ZrPtSe2Te2, sheet | HSEsol (remark: doubtful: the step to a band edge, which was taken from another method's bands, may not hold here) | theoretical minimum direct band gap 1.000 eV